* monoclinic Bi4AsTe2Se2Br [Cm, #8]: HSE06 (remark: doubtful: the step to a band edge, which was taken from another method's bands, may not hold here) calculated energy band gap 0.18 eV
* trigonal SnZrS2Se2 [P3m1, #156], neutral Sn-on-Se antisite (Sn_Se) (next to 3 Sn), calculated in a cell of 24 atoms: r2SCAN+D3(BJ)-ATM calculated energy separation between the highest filled and lowest empty states 0.000 eV
* trigonal LiAg2(0001) surface [P-3m1, #164], 6.9 Å slab: optB88-vdW E_surf 0.78 J/m2
* tetragonal Ba2TiNbO6 [P4/mmm, #123]: PBE cell volume per atom 13.6 Å³/atom
* monoclinic NaLi2Sc3N3Cl3(010) surface [Cm, #8], 15.0 Å slab: PBEsol IP 4.98 eV
* tetragonal HfWTe8 [P422, #89]: PBE (remark: doubtful: it includes the strain energy of another functional's geometry) E_f -0.20 eV/atom
* fcc La(001) surface [Fm-3m, #225], 20.4 Å slab: PBEsol E_surf 0.84 J/m2
* orthorhombic TiCrO4 [Pmn21, #31]: HSE06 total magnetic moment per atom 0.33 μ_B/atom